Calculated properties

Task: estimate the CCSD(T)//ωB97X-D3(BJ) result for the gas-phase dissociative ionization e⁻ + Sn(NH2)3 → Sn(NH2)2⁺ + NH2 + 2 e⁻ (remark: not checked against measurements).
Answer: thermochemical threshold at 0 K 9.74 eV

Task: estimate the r²SCAN+rVV10 result for the reaction 1/2 Cl2(g) → Cl(surface) on initially bare Ni(111), after adsorbing 6.4 Cl per nm² (0.62 nm² cell) (remark: this method missed its lab check).
Answer: mean reaction energy between zero coverage and this coverage -2.56 eV and incremental reaction energy, averaged from 4.8 per nm² up to this coverage -2.50 eV